Simulation summary

Ta4NbAu [Amm2, #38] by PBEsol -> density of electronic states g(E) within roughly 0.4 eV on either side of the Fermi level 0.874 states/eV per atom, mixing energy relative to Nb5Au and Ta5Au in the Cmmm structure -7.081 meV/atom
Y2CoNi4Ge3 [P-4m2, #115], As_Ge (5-fold site), 1 out of 9 by r2SCAN+rVV10 -> density of electronic states g(E) within roughly 0.4 eV on either side of the Fermi level 0.624 states/eV per atom, spin polarization near the Fermi level -16.48 %, maximum atom-resolved spin moment 1.988 μB
V3Cr5 [Cmmm, #65], Nb_V (site 1 of 2), 1 out of 12 by HISS (remark: doubtful: it relaxed to a cell whose proportions differ from the given one's by over 8%) -> density of electronic states g(E) within roughly 0.4 eV on either side of the Fermi level 0.496 states/eV per atom
ZnCr2Te4 [Fd-3m, #227], neutral Zn_i, supercell of 28 atoms by BEEF-vdW -> density of electronic states g(E) within roughly 0.4 eV on either side of the Fermi level 0.287 states/eV per atom, spin polarization near the Fermi level 79.38 %, total spin moment ms of the cell 25.79 μB, maximum atom-resolved spin moment 3.349 μB
MgY2CoC [P4/mmm, #123], Pd_Co, 1 out of 6 by r2SCAN+SOC -> density of electronic states g(E) within roughly 0.4 eV on either side of the Fermi level 0.573 states/eV per atom
Ir2Rh9Pt [P4/mmm] by HSE03 -> density of electronic states g(E) within roughly 0.4 eV on either side of the Fermi level 1.006 states/eV per atom
Ti6PdAu [Pm-3] by r2SCAN+SOC -> density of electronic states g(E) within roughly 0.4 eV on either side of the Fermi level 1.136 states/eV per atom
ZrNbFe2P2 [Pmn2_1, #31] by r2SCAN -> density of electronic states g(E) within roughly 0.4 eV on either side of the Fermi level 0.585 states/eV per atom